Computed values

Compound; Space group; Case; Method; Remark; Result
aminated monoclinic HfO2(001), with 3.8 bridging NH2 and 3.8 bridging OH per nm²; -; "Sn atom (in C8H25N4Sn; bonded to 4 N, and to N of the surface) of reacted Sn(NMe2)4 (turned into C8H25N4Sn (with H from the slab, on Hf and N)), coverage 0.95 per nm²"; HSE06 ΔSCF on r2SCAN+rVV10 geometries; "not checked against measurements; the surface is metastable, as it has a lower form; other products may be lower"; Sn 3d5/2 CLS relative to Sn with 4 N neighbors in gaseous Sn(N(CH3)2)4 -0.79 eV
alpha-quartz SiO2; P3221; Ga on Si's site next to Ge on Si's site, charge 0, spin 1/2, about C1 symmetry, nucleus: Ge with 4 O at 1.71 to 1.81 Å, part of the defect, 1.81 Å from the atom with the most spin; DD-PBE0 on HSE06 geometries; "HSE06, which gave the structure, may spread the hole too far; the isotropic part lacks core polarization"; "⁷³Ge Fermi contact hyperfine interaction 17.8 MHz; b(⁷³Ge) (hyperfine tensor with A∥ = a + 2b) 0.52 MHz"